one-shot HSE06 on r²SCAN+rVV10 orbitals and geometries predicts that a free-standing (101) film of 6 cation layers cut from tetragonal (P42/nmc) Hf0.5Zr0.5O2 (indexed on a 3.6 × 3.6 × 5.2 Å cell, Hf and Zr in alternate planes, bare, doped with 1 Sr for Hf and 1 O vacancy per 45 Å² cell, dopants in the outermost cation layer) (remark: the same calculation in r2SCAN+rVV10 missed its lab check; the doped film is only metastable; the doped film is only metastable with the dopants in the middle) has a segregation energy from the film's middle (negative if favorable) of -3.288 eV per Sr. r²SCAN on r²SCAN+rVV10 geometries predicts that an isolated slab with 6 metal-atom layers built from bulk P21/c ZrO2 in the (-111) orientation (unpassivated, 44 Å² cell containing 1 Sr_Zr and 1 oxygen vacancy, dopants in the second cation layer from the surface) (remark: the same calculation in r2SCAN+rVV10 missed its lab check) has a segregation energy from the film's middle (negative if favorable) of -0.311 eV per Sr.